First-principles data

gaseous Ru(OAc)3⁺, triplet, cation of: tris(acetato)ruthenium / r2SCAN-D4//ωB97X-D3(BJ) (remark: the singlet is spin-contaminated, so the true gap is probably about twice this) / singlet energy relative to the triplet (without ZPE) 0.35 eV
amorphous Si₃N₄ with 4.3 NH₂ and 4.3 NH per 100 Å² of surface, tris(acetylacetonato)ruthenium adsorbed on a full inhibitor layer of acetic acid (bound by AcOH + NH2* → C2H3O2* + NH3; 4.3 per nm²), 1.16 nm² supercell, gas pressure 10 Pa / transition-state theory on HSE06-D3(BJ)//r2SCAN+rVV10 (remark: not checked against measurements; crowded by its periodic images; one patch of a glass that a learned potential made; the slab has a lower form; with estimated vibrations) / log10 of the fractional coverage of physisorbed or chemisorbed intact molecules in equilibrium with the gas at 250 °C, not counting reactions -6.3
clean Cu₂O(111), ordered monolayer of the alcohol C12H26O (R-OH → RO* + H*, R = dodecyl, H* on a surface anion) / optB88-vdW on rev-vdW-DF2 geometries (remark: this kind of calculation missed its lab check; a non-stoichiometric surface may be more stable; at one density or more, not every molecule is bonded to the surface; at one density or more, protons moved, so the layer isn't quite the equation's product; at one density or more, includes a rearrangement of the surface) / grafting density that minimizes the energy per molecule (candidates 3.23 and 4.84) 3.23 molecules/nm²
amorphous SiO₂ with a methylated surface, used as a model of SiOCH, having 2.8 Si-CH₃ and 1.4 OH per square nanometer, HfCl4 adsorbed on a full inhibitor layer of bis(dimethylamino)dimethylsilane (bound by SiMe2(NMe2)2 + H* → SiC4H12N* + C2H7N; 0.7 per nm²), 1.45 nm² supercell, gas pressure 10 Pa / transition-state theory on ωB97M-V//r2SCAN+rVV10 (remark: not checked against measurements; one patch of a glass that a learned potential made; the slab may have a lower form; with estimated vibrations) / log10 of the fractional coverage of physisorbed or chemisorbed intact molecules in equilibrium with the gas at 250 °C, not counting reactions -8.3